Q: What does PBEsol on rescaled r2SCAN geometries give for the Ti_Cu–S_Cu defect pair in Cu (Fm-3m, no. 225) (108-site supercell, 3.35 Å apart, on lattice sites 3.57 Å apart, sharing 4 host neighbours) (remark: the same calculation in r2SCAN missed its lab check on indium's pairs in Cu and Ag)?
A: The binding energy of the complex (positive if association is favoured) is -0.131 eV.

Task: estimate the hybrid DFT (HSE06) result for nitrogen in place of oxygen plus added hydrogen close to where amorphous Al₂O₃ meets the (001) surface of bixbyite-phase In₂O₃ (0.1 Å into the bixbyite In2O3 from interface 1) (remark: one site in one model; includes a wider rearrangement of the stack; not checked against measurements).
Answer: passivation reaction energy with respect to H₂ molecules, with the Fermi level at midgap of bixbyite In₂O₃ (negative = exothermic) -1.85 eV

Task: estimate the optB88-vdW//r2SCAN+rVV10 result for the reaction MoCl5 → MoCl4* + Cl* (opening one of the surface's Si-O bonds) on amorphous SiO₂ with 4.1 × 10¹⁴ F atoms/cm² (1.45 nm² cell) (remark: r2SCAN+rVV10 missed its lab check on barriers; one patch of a glass that a learned potential made; the slab has a lower form).
Answer: E_a from the adsorbed state 1.35 eV and E_TS relative to the separated reactants 0.52 eV

Q: What does ωB97M-V/SMD//B3LYP-D4 give for oxidative attack of HO₂⁻ on the Ge–H bond of the germanium model cluster GeH(GeH₃)₂-H in water (1 further explicit water, etchant at 1 mol/L, one-step oxidation) (remark: this method missed its lab check; probably too high, as this functional overestimates saddles with a long O-O bond; with so few waters the separated reactants lie too high, so the etchant seems too reactive)?
A: The electronic energy of the transition state relative to the separated reactants (Ge-O forms, H-O forms, Ge-H breaks and O-O breaks) is 89.3 kJ/mol.

Q: What does rev-vdW-DF2 give for CH3CH2CH3 adsorbed on Mo(111) (remark: this method missed its lab check)?
A: The ΔE_ads (negative for stable adsorption) is -0.40 eV and the E_form using CH₄ gas and H₂ gas as references is 0.93 eV.

Q: What does r2SCAN ΔSCF on r2SCAN+rVV10 geometries give for a C atom (bonded to 3 H and C; one of 2 alike) of intact adsorbed acetylacetone (enol) on bare Co(0001) (coverage 1.19 per nm²) (remark: not checked against measurements)?
A: The core-level C 1s binding-energy shift (relative to C bonded to 3 H and C in gaseous Hacac, 1.49 Å from its heavy neighbour, after adding the adsorbate-free surface's work function) is -1.60 eV, the initial-state part of the C 1s shift (relative to C bonded to 3 H and C in gaseous Hacac, 1.49 Å from its heavy neighbour, after adding the adsorbate-free surface's work function) is 0.83 eV and the final-state (screening) part of the C 1s shift (relative to C bonded to 3 H and C in gaseous Hacac, 1.49 Å from its heavy neighbour, after adding the adsorbate-free surface's work function) is -2.43 eV.

Q: What does PBEsol (partly with r2SCAN force constants) + T-matrix and Boltzmann transport give for a substitutional yttrium impurity in cubic diamond (C) (neutral, 1 unpaired electron, 1e20 defects/cm³) (remark: the same calculation in r2SCAN missed its lab check; leaves out scattering by the defect's spin or reorientation; from a small supercell, whose images affect the defect strongly; rough, as an atom is too loosely held to be harmonic; rough, as its distortion may be an artifact of one k-point)?
A: The 300 K lattice thermal conductivity with phonon MFPs boundary-limited to 20 nm is 59.4 W m⁻¹ K⁻¹, the 300 K lattice thermal conductivity with phonon MFPs boundary-limited to 100 nm is 145 W m⁻¹ K⁻¹ and the 300 K lattice thermal conductivity with phonon MFPs boundary-limited to 1000 nm is 243 W m⁻¹ K⁻¹.

Task: estimate the r2SCAN+rVV10//rev-vdW-DF2 result for the surface reaction AlCl₂_ads → AlCl_ads + Cl_ads on NiAl(110), Al/Ni termination (remark: the same calculation in rev-vdW-DF2 missed its lab check; the saddle has no imaginary mode on a rigid slab).
Answer: intrinsic activation energy of the surface step, from the adsorbed reactant 0.43 eV

Task: estimate the r2SCAN with HSE06 band edges result for interstitial W in ferroelectric LiTaO3 (R3c) (with the pure elements as reservoirs) (remark: a lower state may be missing; an unsure finite-size correction; the guest may have taken a host atom's site; not checked against measurements).
Answer: defect formation energy E^f for a mid-gap Fermi level -1.81 eV and ground-state defect charge for E_F − E_V = E_g/2 6 e

Task: estimate the B2GP-PLYP-D3(BJ)//ωB97X-D3(BJ) result for the electron-attachment-induced fragmentation of vapor-phase CH₂FCN into CH₂CN⁻ and neutral F (parent molecule: fluoroacetonitrile) (remark: not checked against measurements).
Answer: 0 K thermochemical threshold energy 2.63 eV

Q: What does DFT (r2SCAN) give for wurtzite GaN with Ca on 8.33% of the cation sites and Zr on 8.33% of the cation sites ((0001) film at 0% biaxial strain, one quasi-random Ga40Ca4Zr4N48 cell) (remark: not checked against measurements)?
A: The static k value perpendicular to the c-axis at fixed strain is 10.65 and the ε_zz (static, z ∥ c) at constant strain is 12.73.

Q: What does RPBE//rev-vdW-DF2 give for the surface reaction SiH₃SiH₂(a) → SiH₃(a) + SiH₂(a) on Si-terminated MnP-structured RhSi(011) (axes b < a < c) (remark: an adsorbate has partly split; the saddle has no imaginary mode on a rigid slab; the saddle is mainly another motion than the bond's breaking)?
A: The intrinsic activation energy of the surface step, from the adsorbed reactant is 0.45 eV.

Task: estimate the B2GP-PLYP-D3(BJ)//ωB97X-D3(BJ) result for the gas-phase dissociative electron attachment e⁻ + InPhCl2 → InCl2 + Ph⁻ (remark: not checked against measurements).
Answer: 0 K thermochemical threshold energy 2.12 eV

Q: What does r2SCAN+rVV10 give for Si₂Cl₆ on non-crystalline Al₂O₃ with 7.2 F per nm² (coverage 0.90 per nm², intact) (remark: one small patch, and a learned potential made the glass; the surface is metastable, as it has a lower form)?
A: The shortest Cl-Al bond length between adsorbate and surface is 2.73 Å, the maximum adsorption-induced Si–Cl bond length change is 0.052 Å and the largest-magnitude change in Si-Si bond length on adsorption (signed) is 0.036 Å.

Task: estimate the hybrid DFT (HSE06) result for substitutional lead on the zirconium site in m-ZrO₂ (remark: spin-orbit coupling matters here, and is left out; the host's gap may be too narrow).
Answer: (0/2-) thermodynamic transition level above the valence band edge 3.05 eV and (0/2-) thermodynamic transition level below the conduction band edge 2.22 eV

Task: estimate the rev-vdW-DF2 result for an adlayer of NiCp on Si-terminated NiSi2(111) (1.15 nm² cell) (remark: lies above a mixture of thinner and denser layers in rev-vdW-DF2).
Answer: Φ(θ = 4.3 nm⁻²) 3.95 eV and layer-averaged Bader charge of the adsorbates at a surface density of 4.3 nm⁻² -0.33 e

Task: estimate the PBEsol (partly with r2SCAN force constants) + T-matrix and Boltzmann transport result for substitutional chromium on the aluminum site in wurtzite AlN (P6₃mc, no. 186) (charge +1, 2 unpaired electrons, no free-carrier scattering, averaged over directions) (remark: the same calculation in r2SCAN missed its lab check on dopants that give free carriers; the defect's scattering is probably a little low; leaves out scattering by the defect's spin or reorientation).
Answer: critical defect density n_c for a 10% loss of lattice thermal conductivity (LTC) at room temperature 1.2e+19 per cm³ and critical defect density n_c for a 50% loss of lattice thermal conductivity (LTC) at room temperature 1.8e+20 per cm³

Task: estimate the DFT-PBEsol result for diffusion of tantalum-site silicon via tantalum vacancies in WC-type TaN (path: the lowest for long-range travel within one plane) (remark: not checked against measurements).
Answer: minimum eigenvalue of ΔP_ij = P_ij(saddle) − ⟨P_ij(ground state)⟩, averaged over orientations, P being the elastic dipole tensor (positive for expansion) 3.4 eV, ΔP_2 (ΔP_1 ≤ ΔP_2 ≤ ΔP_3), principal values of the saddle-point elastic dipole minus the orientation-averaged ground-state dipole, positive = expansive 5.5 eV and highest principal value of the activation elastic dipole tensor (saddle point minus orientation-averaged ground state, positive for expansion) 15.1 eV

Q: What does optB88-vdW//rev-vdW-DF2 give for Ni(iPr-amd)2 adsorbed on Ni/Si-terminated NiSi(111) precovered with 2.6 Si per nm² (1.54 nm² cell, iPr-amd: N,N'-diisopropylacetamidinate) (remark: the same calculation in rev-vdW-DF2 missed its lab check on clean surfaces; the surface itself rearranges; the layer rearranges into a higher form than its reference, and a lower one may exist; it binds differently on the clean surface)?
A: The E_ads − E_ads(clean surface), positive if weaker is 0.24 eV.

Q: What does rev-vdW-DF2//r2SCAN+rVV10 give for the reaction OH(surface) + HBr(g) → Br(surface) + H2O(g) on hydroxylated wurtzite ZnO(0001) bearing 5.6 μ-OH per nm², after Br replaced 1.8 OH per nm² (1.08 nm² cell) (remark: not checked against measurements; a rebuilt layer, which a real surface needn't reach; the polar slab has an unscreened field)?
A: The avg. reaction energy, zero to current coverage is -1.31 eV and the avg. reaction energy, initial coverage 0.9 nm⁻², final coverage as stated is -1.26 eV.

Q: What does B2GP-PLYP-D3(BJ)//ωB97X-D3(BJ) give for the gas-phase DEA reaction RhH₂Cl + e⁻ → RhH₂ + Cl⁻ (remark: not checked against measurements; a species has a lower, rearranged form)?
A: The 0 K thermochemical threshold energy is -0.36 eV.

Q: What does DFT (r2SCAN) give for As replacing Si at the (211) twin in C11b-structured WSi₂ (one solute atom per 0.85 nm²) (remark: not checked against measurements)?
A: The Rice-Wang change in work of separation per solute atom, solute left in its as-cleaved position (negative if embrittling) is -0.40 eV, the ΔW_sep per unit area, no solute redistribution after cleavage is -0.07 J m-2 and the free surface segregation energy E_seg (bulk WSi₂ substitutional reference, solute not moved from its as-cleaved site, exothermic negative) is -1.05 eV.

Q: What does r2SCAN+rVV10 give for a freestanding 6-cation-layer (001) slab cleaved from bulk C2/m β-Ga₂O₃ (indexed on a 12.2 × 3.0 × 5.8 Å cell, in-plane lattice relaxed, with areas as cut, bare) (remark: not checked against measurements; the k-mesh can miss a band edge)?
A: The ionization energy averaged over both surfaces is 8.35 eV, the E_vac − E_CBM averaged over both faces is 6.46 eV and the calculated E_g (counting any surface states) is 1.9 eV.

Task: estimate the B2GP-PLYP-D3(BJ)//ωB97X-D3(BJ) result for gaseous MoCl2(CO) (name: carbonyldichloromolybdenum) (remark: not checked against measurements).
Answer: anion vertical electron detachment energy (VEDE) 2.76 eV